[PBE] Ba1 Li2 Mg1 O8 P2 (space group P-3): conduction-band effective mass = 0.49 m_0
[PBEsol] Ge1 N4 Si1 Sn1 (space group Pm), under biaxial strain of -2.4% in the (100) plane: conduction-band effective mass = 0.31 m_0